Computed values

* Lu2TaNbO8 (P2), -2.4% biaxial strain in the (010) plane: DFT-PBE d_max from Nb to its first coordination shell 1.983 Å, strain along the (010) plane normal 3.804 %